Computed values

formula	case	functional	remark	lower-bound log₁₀ uptake-rate ratio, TiSi2(001)/SiO2, at 250 °C	upper-bound log10 uptake-rate ratio TiSi2(001)/SiO2 at 250 °C
bare C54-TiSi2(001) versus amorphous SiO2 with 4.1 OH per nm²	initial uptake of tricarbonyl(trimethylenemethane)ruthenium after the inhibitor (dimethylamino)trimethylsilane (100 Pa; a layer with a one-molecule gap in each cell wherever it stays), precursor at 10 Pa	transition-state theory on optB88-vdW//r2SCAN+rVV10 (no better than guessing on published processes)	r2SCAN+rVV10 missed its lab check on sticking probabilities; first steps on ideal surfaces, not a film's selectivity; one patch of a glass that a learned potential made; the limits are for a further step that takes 1 s or no time; the reference surface relaxed to a lower form; the slab has a lower form; this approach missed its lab check on selectivity; uptake on SiO2 is rough; uptake on TiSi2(001) is rough	13.7	15.8